Calculated properties

monoclinic LiCa<sub>4</sub>F<sub>10</sub> (No. 12) was studied in DFT (r2SCAN), where its electrons per atom (filled shells, F 2p) equals 5.7 and its band centre from the valence band top (filled shells, F 2p) equals -1.23 eV.

Within DFT (r2SCAN), monoclinic La<sub>2</sub>Ir<sub>2</sub>In (No. 15) is found to have an electrons per atom (filled shells, La 5d) of 2.1, a band centre from the Fermi level (filled shells, La 5d) of -2.60 eV, an electrons per atom (filled shells, La 4f) of 0.2, a band centre from the Fermi level (filled shells, La 4f) of -1.95 eV, an electrons per atom (filled shells, Ir 5d) of 8.0 and a band centre from the Fermi level (filled shells, Ir 5d) of -2.54 eV.

rhombohedral Mg<sub>2</sub>Pt<sub>3</sub>Sb (No. 166) was studied in DFT (r2SCAN), where its electrons per atom (filled shells, Pt 5d) equals 9.1, its band centre from the Fermi level (filled shells, Pt 5d) equals -3.70 eV, its electrons per atom (filled shells, Sb 5s) equals 1.6, its band centre from the Fermi level (filled shells, Sb 5s) equals -10.99 eV, its electrons per atom (filled shells, Sb 5p) equals 3.6 and its band centre from the Fermi level (filled shells, Sb 5p) equals -5.22 eV.

triclinic ZnGa<sub>2</sub>Al<sub>3</sub> (No. 2) was studied in DFT (r2SCAN), where its electrons per atom (filled shells, Zn 3d) equals 9.9, its band centre from the Fermi level (filled shells, Zn 3d) equals -7.93 eV, its electrons per atom (filled shells, Ga 4s) equals 1.2, its band centre from the Fermi level (filled shells, Ga 4s) equals -5.76 eV, its electrons per atom (filled shells, Ga 4p) equals 2.2 and its band centre from the Fermi level (filled shells, Ga 4p) equals -4.52 eV.

orthorhombic Cu<sub>2</sub>Au<sub>4</sub>Ge (No. 65) was studied in DFT (r2SCAN), where its electrons per atom (filled shells, Ge 4p) equals 3.3 and its band centre from the Fermi level (filled shells, Ge 4p) equals -4.40 eV.

Within r2SCAN+rVV10, C8H5ClN2O6 (P-1) is found to have an electrons per atom (filled shells, C 2p) of 2.5, a band centre from the valence band top (filled shells, C 2p) of -4.55 eV, an electrons per atom (filled shells, H 1s) of 0.7, a band centre from the valence band top (filled shells, H 1s) of -4.77 eV, an electrons per atom (filled shells, O 2p) of 4.4 and a band centre from the valence band top (filled shells, O 2p) of -3.00 eV.

monoclinic Bi<sub>4</sub>SbS<sub>7</sub> (No. 8) was studied in r2SCAN+rVV10, where its electrons per atom (filled shells, Bi 6s) equals 2.0, its band centre from the Fermi level (filled shells, Bi 6s) equals -11.57 eV, its electrons per atom (filled shells, Bi 6p) equals 2.2, its electrons per atom (filled shells, Sb 5s) equals 1.9, its band centre from the Fermi level (filled shells, Sb 5s) equals -9.21 eV and its electrons per atom (filled shells, Sb 5p) equals 2.4.

Within r2SCAN+rVV10, Ca3Cu (Cmcm) is found to have an electrons per atom (filled shells, Cu 3d) of 9.9 and a band centre from the Fermi level (filled shells, Cu 3d) of -2.94 eV.

Within r2SCAN+rVV10, triclinic C<sub>6</sub>H<sub>18</sub>Cl<sub>4</sub>N<sub>2</sub>Pd (No. 2) is found to have an electrons per atom (filled shells, N 2p) of 3.8, a band centre from the valence band top (filled shells, N 2p) of -8.49 eV, an electrons per atom (filled shells, H 1s) of 0.6, a band centre from the valence band top (filled shells, H 1s) of -6.25 eV, an electrons per atom (filled shells, Pd 4d) of 8.8 and a band centre from the valence band top (filled shells, Pd 4d) of -1.79 eV.

Cr4ZnC2P (P-6m2) was studied in DFT (r2SCAN), where its electrons per atom (filled shells, P 3p) equals 3.6 and its band centre from the Fermi level (filled shells, P 3p) equals -4.21 eV.

Within DFT (r2SCAN), tetragonal Y<sub>2</sub>MnO<sub>2</sub>Se<sub>2</sub> (No. 115) is found to have an electrons per atom (filled shells, Se 4p) of 4.9 and a band centre from the valence band top (filled shells, Se 4p) of -2.18 eV.

Within DFT (r2SCAN), TiFeAs (P-62m) is found to have an electrons per atom (filled shells, As 4p) of 3.9 and a band centre from the Fermi level (filled shells, As 4p) of -5.10 eV.

tetragonal LaCo<sub>4</sub> (No. 139) was studied in DFT (r2SCAN), where its electrons per atom (filled shells, La 5d) equals 2.5, its band centre from the Fermi level (filled shells, La 5d) equals -2.57 eV, its electrons per atom (filled shells, La 4f) equals 0.2, its band centre from the Fermi level (filled shells, La 4f) equals -1.86 eV, its electrons per atom (filled shells, Co 3d) equals 7.7 and its band centre from the Fermi level (filled shells, Co 3d) equals -2.80 eV.

Ba2MnTeO6 (Fm-3m) was studied in r2SCAN+U, where its electrons per atom (filled shells, Te 5p) equals 1.2, its band centre from the valence band top (filled shells, Te 5p) equals -6.37 eV, its electrons per atom (filled shells, O 2p) equals 5.2 and its band centre from the valence band top (filled shells, O 2p) equals -3.14 eV.

monoclinic BaBiBS<sub>4</sub> (No. 12) was studied in DFT (r2SCAN), where its electrons per atom (filled shells, S 3p) equals 4.7 and its band centre from the valence band top (filled shells, S 3p) equals -1.94 eV.

Within r2SCAN+rVV10, triclinic C<sub>7</sub>H<sub>12</sub>ClNO<sub>6</sub> (No. 2) is found to have an electrons per atom (filled shells, N 2p) of 3.9, a band centre from the valence band top (filled shells, N 2p) of -8.05 eV, an electrons per atom (filled shells, Cl 3p) of 5.6 and a band centre from the valence band top (filled shells, Cl 3p) of -1.58 eV.

Within DFT (r2SCAN), monoclinic Ti<sub>2</sub>V<sub>4</sub>Ga<sub>3</sub>N<sub>3</sub> (No. 15) is found to have an electrons per atom (filled shells, Ga 4p) of 2.3, a band centre from the Fermi level (filled shells, Ga 4p) of -3.42 eV, an electrons per atom (filled shells, N 2p) of 4.1 and a band centre from the Fermi level (filled shells, N 2p) of -6.13 eV.

Within DFT (r2SCAN), FrAmF6 (R-3) is found to have an electrons per atom (filled shells, Am 6d) of 1.2, a band centre from the valence band top (filled shells, Am 6d) of -3.25 eV, an electrons per atom (filled shells, Am 5f) of 5.6, a band centre from the valence band top (filled shells, Am 5f) of -1.12 eV, an electrons per atom (filled shells, F 2p) of 5.4 and a band centre from the valence band top (filled shells, F 2p) of -2.38 eV.

tetragonal PtAsO<sub>4</sub> (No. 109) was studied in DFT (r2SCAN), where its electrons per atom (filled shells, Pt 5d) equals 7.7, its band centre from the Fermi level (filled shells, Pt 5d) equals -4.75 eV, its electrons per atom (filled shells, As 4s) equals 1.1, its band centre from the Fermi level (filled shells, As 4s) equals -10.16 eV, its electrons per atom (filled shells, As 4p) equals 1.3 and its band centre from the Fermi level (filled shells, As 4p) equals -7.75 eV.

Within r2SCAN+U, MgNiPuO6 (C2/c) is found to have an electrons per atom (filled shells, Ni 3d) of 8.0, a band centre from the valence band top (filled shells, Ni 3d) of -3.51 eV, an electrons per atom (filled shells, Pu 6d) of 1.6, a band centre from the valence band top (filled shells, Pu 6d) of -4.13 eV, an electrons per atom (filled shells, Pu 5f) of 4.7 and a band centre from the valence band top (filled shells, Pu 5f) of -2.16 eV.

Within DFT (r2SCAN), monoclinic Zn<sub>2</sub>TiF<sub>8</sub> (No. 12) is found to have an electrons per atom (filled shells, Zn 3d) of 10, a band centre from the valence band top (filled shells, Zn 3d) of -2.82 eV, an electrons per atom (filled shells, Ti 3d) of 1.7, a band centre from the valence band top (filled shells, Ti 3d) of -3.81 eV, an electrons per atom (filled shells, F 2p) of 5.6 and a band centre from the valence band top (filled shells, F 2p) of -2.55 eV.

tetragonal MnCoGa<sub>2</sub> (No. 123) was studied in DFT (r2SCAN), where its electrons per atom (filled shells, Mn 3d) equals 5.7, its band centre from the Fermi level (filled shells, Mn 3d) equals -2.87 eV, its electrons per atom (filled shells, Co 3d) equals 7.9, its band centre from the Fermi level (filled shells, Co 3d) equals -2.13 eV, its electrons per atom (filled shells, Ga 4s) equals 1.1 and its band centre from the Fermi level (filled shells, Ga 4s) equals -7.56 eV.

monoclinic Sr<sub>3</sub>Pd<sub>2</sub>Si<sub>4</sub> (No. 12) was studied in DFT (r2SCAN), where its electrons per atom (filled shells, Pd 4d) equals 9.4, its band centre from the Fermi level (filled shells, Pd 4d) equals -3.57 eV, its electrons per atom (filled shells, Si 3p) equals 3.3 and its band centre from the Fermi level (filled shells, Si 3p) equals -2.68 eV.

Within DFT (r2SCAN), orthorhombic LaBTeO<sub>5</sub> (No. 61) is found to have an electrons per atom (filled shells, La 5d) of 1.1, a band centre from the valence band top (filled shells, La 5d) of -2.92 eV, an electrons per atom (filled shells, La 4f) of 0.2, a band centre from the valence band top (filled shells, La 4f) of -1.87 eV, an electrons per atom (filled shells, B 2p) of 1.0 and a band centre from the valence band top (filled shells, B 2p) of -4.02 eV.